Computed values

At the DFT-r2SCAN level, a (100) slab of La<sub>2</sub>MgCo (C2/m, monoclinic) (outermost layer Mg, subsurface La) shows a tensile surface stress averaged over directions of 0.0 N/m.
At the r2SCAN with HSE06 band edges level, the point defect Tl<sub>Pb</sub> in PZT 75/25 (P1, triclinic) (site 1a at 0.24 0.5 0.74, in the growth that favours it most) shows a formation energy with Fermi level in mid gap of -0.17 eV.
According to r2SCAN+rVV10 with HSE06 band edges, V on W's site in 2H-WTe2 (P63/mmc) has a zero phonon line (electron capture at charge 0) of 0.91 eV, a relaxation energy (electron capture at charge 0) of 0.01 eV, an emission peak if radiative (electron capture at charge 0) of 0.90 eV and an emission width at 300 K (electron capture at charge 0) of 0.05 eV.
According to DFT-HSE06, the point defect Zr<sub>Sm</sub> in Sm<sub>2</sub>O<sub>2</sub>(CN<sub>2</sub>) (P-3m1, trigonal) (remark: 4f levels left out) has a transition level above valence band (+1/0) of 4.45 eV, a transition level below conduction band (+1/0) of 0.60 eV, a transition level above valence band (0/-1) of 4.61 eV and a transition level below conduction band (0/-1) of 0.44 eV.